Calculated properties

Crystal & Case & Method & Calculated band-gap energy [eV] \\
\hline
FeB-type hafnium monosilicide(001) surface & d$_{slab}$ = 10.5 Å & SCAN & 0.00 \\